First-principles data

Crystal  Case  Functional  Remark  ¹⁷O QCC (C_Q) [MHz]  Electric field gradient asymmetry parameter
non-crystalline InGaZnO4  O atom (bonded to 2 In and 1 Ga; 3.06 Å from the defect) at interstitial H (charge -1; as a hydroxyl; nearest metals Zn at 2.4 Å, Zn at 2.6 Å, In at 2.8 Å, In at 2.8 Å and In at 2.9 Å)  DFT (r2SCAN)  such values missed their lab check; a learned potential made the glass; it may ionize in a larger cell; metals trap two of the electrons, and in HSE06 such forms are almost never as stable as charge +1  4.96  0.51